First-principles data

PBEsol on r²SCAN+rVV10 geometries gives a slab model of the monoclinic Hf0.5Zr0.5O2 (011) surface (P21/c, free-standing, 8 cation layers) (Hf/Zr alternating plane by plane, after adsorption of 1 HCl per side per 38 Å² cell) (remark: not checked against measurements; sensitive to the arrangement of H) an absolute difference in E_vac between the top and bottom surfaces of 0.08 eV.